Crystal & Space group & Method & Result \\
\hline
SrLuTcH6 & F-43m & HSE06 hybrid DFT & calculated band-gap energy 3.21 eV \\
MoN$_{2}$SSi & P3m1, No. 156 & r2SCAN meta-GGA & magnetization M 0.00 Bohr magnetons per atom \\